DFT results

B on Si's site next to interstitial Mn in diamond cubic Si [Fd-3m] (charge 0, spin 2, about Cs symmetry, nucleus: Si with 4 Si at 2.36 to 2.41 Å and 1 Mn at 2.76 Å, 2.76 Å from the atom with the most spin) was studied in PBEsol on HSE06 geometries, where its net spin on the atom (in its Voronoi cell) equals 0.050 electrons.

A vacancy on the Si sublattice neighboring an interstitial O atom in β-silicon nitride (charge +3, spin 1/2, about C1 symmetry, nucleus: Si with 4 N at 1.71 to 1.89 Å, 2.91 Å from the atom with the most spin) was studied in PBEsol on HSE06 geometries, where its net spin on the atom (in its Voronoi cell) equals 0.013 electrons.

As incorporated on the O sublattice in baddeleyite-type hafnium oxide (charge +2, spin 1/2, on the O site with 3 Hf at a mean 2.08 Å, about C1 symmetry, nucleus: Hf with 6 O at 2.04 to 2.19 Å and 1 As at 2.56 Å, 2.56 Å from the atom with the most spin) was studied in DD-PBE0 on HSE06 geometries (remark: this charge is never the stable one), where its net spin on the atom (in its Voronoi cell) equals 0.052 electrons.

Co incorporated on the Si sublattice in 4H-silicon carbide [P63mc] (4H polytype, charge -1, spin 2, on the hexagonal site of Si, about Cs symmetry, nucleus: Si with 4 C at 1.84 to 1.90 Å, 3.08 Å from the atom with the most spin) was studied in DD-PBE0 on HSE06 geometries (remark: the ground state is unsure), where its net spin on the atom (in its Voronoi cell) equals 0.019 electrons.

Within PBEsol on HSE06 geometries, C incorporated on the O sublattice neighboring C incorporated on the O sublattice in α-quartz silica (charge +1, spin 1/2, about C1 symmetry, nucleus: Si with 3 O at 1.59 to 1.60 Å and 1 C at 1.88 Å, 3.08 Å from the atom with the most spin) (remark: this charge is never the stable one) is found to have a net spin on the atom (in its Voronoi cell) of 0.041 electrons.

Within r2SCAN on HSE06 geometries, Al on Hf's site next to a vacancy of O in HfZrO4 [Pc] (polar orthorhombic phase, Hf and Zr in alternate (001) planes, charge 0, spin 1/2, on the O site with 2 Hf and 2 Zr at a mean 2.19 Å, about C1 symmetry, nucleus: Zr with 6 O at 2.03 to 2.26 Å, 3.52 Å from the atom with the most spin) is found to have a net spin on the atom (in its Voronoi cell) of 0.238 electrons.

Within r2SCAN on HSE06 geometries, P incorporated on the Si sublattice neighboring a vacancy on the Si sublattice in zinc blende Si0.5Ge0.5 [F-43m] (an ordered alloy, charge 0, spin 1/2, about C1 symmetry, nucleus: Si with 4 Ge at 2.40 to 2.41 Å, 2.41 Å from the atom with the most spin) (remark: the ground state is unsure) is found to have a net spin on the atom (in its Voronoi cell) of 0.045 electrons.